Task: estimate the r2SCAN meta-GGA result for Ca2B2O5 [#14] (calculated at 600 K).
Answer: cutoff frequency for 50% of the phonon heat transport 71 cm-1 and cutoff frequency for 90% of the phonon heat transport 215 cm-1